crystal	symmetry	case	method	remark	result
MgHg2Te3	Cc, #9	vacancy on the Te sublattice, 4a (0.37, 0.08, 0.13)	r2SCAN+rVV10 with HSE06 band edges	further charges may be stable	(0/+2) level relative to the valence band maximum 0.47 eV; (0/+2) level's depth below the conduction band minimum 0.59 eV
YCrTeO6	P-31c, #163	(0001) face, terminated by half a plane of Y, with 3 O beneath	r2SCAN+U	-	local moment on the chromium atoms nearest the surface 2.31 μB